Simulation summary

At the LDA level, a V_Mg⁰ center (site 1 of 2) in rhombohedral ordered Mg0.75Zn0.25O in R-3m (32-atom cell) shows an avg. 1NN radial relaxation around the defect (+ outward, − inward) of 0.109 Å and a maximum displacement of a host atom from its unrelaxed position of 0.109 Å.